Computed values

## HfO2 [P21/m]
r2SCAN+U results
theoretical least direct gap: 5.47 eV
expt.: HfO2 (phase not stated): smallest direct gap = 5.9 eV

## Cs2ErInBr6 [C2/c]
HSE06 results
remark: 4f levels left out
theoretical least direct gap: 4.31 eV
theoretical band gap with spin-orbit coupling: 4.23 eV

## K7PbBi2B15O30 [R32]
r2SCANh results
theoretical least direct gap: 4.53 eV
theoretical band gap with spin-orbit coupling: 3.79 eV
density: 3.26 g/cm³
energy above competing phases: 21 meV/atom

## Y2SnSe4 [R-3m]
HSE06 results
theoretical least direct gap: 1.54 eV
theoretical band gap with spin-orbit coupling: 1.48 eV

## BaBe5P4 [I-4m2]
HSE06 results
theoretical least direct gap: 0.50 eV

## YSn2S3Cl [Cm]
HSE06 results
theoretical least direct gap: 2.31 eV
theoretical band gap with spin-orbit coupling: 2.03 eV

## CaSiO3-walstromite
HSE06 results
theoretical least direct gap: 6.59 eV

## Li2MnScCrO5 [Cc]
HSE06 results
theoretical least direct gap: 3.61 eV

## SrBeO2 [I-42d]
HSE06 results
theoretical least direct gap: 6.55 eV

## LuSbO4 [P2/c]
r2SCAN results
theoretical least direct gap: 3.26 eV

## Zn2BeIn4Te9 [C2]
HSE06 results
theoretical least direct gap: 1.70 eV

## SnCF8 [Pc]
r2SCAN results
theoretical least direct gap: 4.80 eV